Computed values

Q: What does Stillinger-Weber (force field) give for rhombohedral Cd₃Zn₅Se₄Te₄ (R3m)?
A: The elastic stiffness coefficient c44 is 23.02 GPa, the νH is 0.311, the longitudinal sound speed in the polycrystalline material is 4.008 km/s, the polycrystalline transverse sound velocity is 2.101 km/s and the elastic Debye temperature θD is 232.5 K.

Q: What does HSE06 give for tetragonal Fe₅Co₃ (I4/mmm)?
A: The magnetic moment per atom is 2.6 μB/atom.

Task: estimate the rSCAN result for orthorhombic CaBF₅ (Pmn2₁).
Answer: calculated energy gap 8.5 eV

Q: What does rev-vdW-DF2 give for monoclinic ordered TiTe₁.₂₅S₀.₇₅ (Cm) (with the lattice vectors of Hf₄Te₅S₃) (remark: doubtful: the average over energy may be far from the value at the Fermi level itself, and can even change the other way)?
A: The density of states within about 0.4 eV of the Fermi energy is 0.506 states/eV per atom.

Task: estimate the SevenNet-l3i5 (machine-learned potential) result for orthorhombic Sc₂MnCuAl₄ (Amm2).
Answer: formation enthalpy -0.4 eV/atom

Q: What does r2SCAN give for TaNb3Co4P4 (Pm) (at 9 GPa)?
A: The V/N is 12 Å³/atom.

Task: estimate the r2SCAN+D4 result for In4Ga2Te3Se3 (P3m1) (at 4 GPa).
Answer: calculated energy gap 0.6 eV

Q: What does MACE-MPA-0 (machine-learned potential) give for FePt3Ni12 (P4/mmm)?
A: The V/N is 12 Å³/atom.

Task: estimate the PET-OMat-S (machine-learned potential) result for orthorhombic Co₃Cu₃Bi₂ (Amm2) (remark: without LO-TO splitting).
Answer: highest-frequency Γ mode without LO–TO splitting 221 cm-1

Task: estimate the SOGGA result for orthorhombic V₃Cr₃Ge₂ (Pmm2) (remark: doubtful: it includes the strain energy of another functional's geometry).
Answer: formation enthalpy -0.4 eV/atom

Task: estimate the HSE06 result for trigonal Ti₃VSe₃Te₅ (P3m1).
Answer: density of states within about 0.4 eV of the Fermi energy 0.149 states/eV per atom, near-EF spin polarization 21.06 % and maximum spin magnetic moment on a single atom 1.582 μ_B

Q: What does PBEsol give for SrCuSn2Ge (I4mm)?
A: The elastic stiffness coefficient c33 is 96.82 GPa, the elastic stiffness coefficient c44 is 33.30 GPa, the νH is 0.331, the longitudinal sound speed in the polycrystalline material is 3.756 km/s, the polycrystalline transverse sound velocity is 1.889 km/s and the elastic Debye temperature θD is 221.3 K.